Simulation summary

We ran r²SCAN-L on hexagonal GeMn3 (space group P63/mmc, hexagonal) and found that its net magnetization is 2.4 μB per atom. When GeMn3 (D0_22, I4/mmm) is measured, the saturation moment per atom is 0.23 μB (298 K, composition Mn3.4Ge).

We ran DFT-LDA on FePt5 (space group Cmmm, orthorhombic) and found that its net magnetization is 0.7 μB per atom.